{"formula": "Cu₅Al₅SiO₁₂", "sg": "#6", "xc": "r2SCAN+U+rVV10", "K0 [GPa]": 135}
{"formula": "Dy₂NH₂", "sg": "#164", "xc": "r2SCAN+rVV10", "K0 [GPa]": 128}
{"formula": "CaCdO₂", "sg": "#166", "xc": "r²SCAN", "K0 [GPa]": 131}
{"formula": "Ac₂MgZrTe₆", "sg": "#14", "xc": "r2SCAN+rVV10", "K0 [GPa]": 48}
{"formula": "La₃NTe₃", "sg": "#62", "xc": "r²SCAN", "K0 [GPa]": 43}
{"formula": "Ag₂MnTeO₆", "sg": "#74", "xc": "r2SCAN+U+rVV10", "K0 [GPa]": 156}
{"formula": "Lu₂CoRuGa₂", "sg": "#26", "xc": "r²SCAN", "K0 [GPa]": 107}
{"formula": "MoFeP", "sg": "#129", "xc": "r²SCAN", "K0 [GPa]": 272}
{"formula": "BaHg₃ZnTe₅", "sg": "#19", "xc": "r2SCAN+rVV10", "K0 [GPa]": 31}
{"formula": "In₇Te₈Cl₅", "sg": "#1", "xc": "r2SCAN+rVV10", "K0 [GPa]": 14}
{"formula": "La₂MoO₆", "sg": "#142", "xc": "r2SCAN+U", "K0 [GPa]": 104}
{"formula": "Ag2CuO4", "sg": "I41/a", "xc": "r2SCAN+U+rVV10", "K0 [GPa]": 119}
{"formula": "Cd₃₀TiSe₃₂", "sg": "#215", "xc": "r2SCAN+rVV10", "K0 [GPa]": 48}
{"formula": "CaAg₆O₈", "sg": "#200", "xc": "r²SCAN", "K0 [GPa]": 133}
{"formula": "Li₂B₅C₂N₃", "sg": "#20", "xc": "r²SCAN", "K0 [GPa]": 128}
{"formula": "Li5CuO4", "sg": "C2/m", "xc": "r²SCAN", "K0 [GPa]": 88}
{"formula": "Ga2AlN3", "sg": "Imm2", "xc": "r²SCAN", "K0 [GPa]": 201}
{"formula": "Pt₃Te₂", "sg": "#166", "xc": "r2SCAN+rVV10", "K0 [GPa]": 64}
{"formula": "TiMnSi4", "sg": "F222", "xc": "r²SCAN", "K0 [GPa]": 134}
{"formula": "rock salt lithium bromide", "sg": "#225", "observed": "bulk modulus 23.8 GPa (NaCl structure, 298 K, adiabatic)", "xc": "r2SCAN+rVV10", "K0 [GPa]": 30}
{"formula": "full-Heusler Fe₂TiGe", "xc": "r²SCAN", "K0 [GPa]": 233}
{"formula": "YCo₃B₂", "sg": "#191", "xc": "r²SCAN", "K0 [GPa]": 210}
{"formula": "Ge₂SiO₆", "sg": "#136", "xc": "r²SCAN", "K0 [GPa]": 271}
{"formula": "Ba₄Fe₃Cr(SO₄)₈", "sg": "#1", "xc": "r2SCAN+U", "K0 [GPa]": 39}
{"formula": "CuGeAsTe", "sg": "#10", "xc": "r2SCAN+rVV10", "K0 [GPa]": 58}
{"formula": "KTlTe₂", "sg": "#140", "xc": "r2SCAN+rVV10", "K0 [GPa]": 21}
{"formula": "FeCo47Si23B", "sg": "P1", "xc": "r²SCAN", "K0 [GPa]": 225}
{"formula": "LaRuAl₄Si₂", "sg": "#123", "xc": "r²SCAN", "K0 [GPa]": 104}
{"formula": "Hf₃O", "sg": "#65", "xc": "r²SCAN", "K0 [GPa]": 151}
{"formula": "Hg₂CdBe₃Te₆", "sg": "#122", "xc": "r2SCAN+rVV10", "K0 [GPa]": 51}
{"formula": "NaSnP", "sg": "#160", "xc": "r2SCAN+rVV10", "K0 [GPa]": 34}
{"formula": "Mg₉PdSi₁₀P₂₀", "sg": "#1", "xc": "r²SCAN", "K0 [GPa]": 69}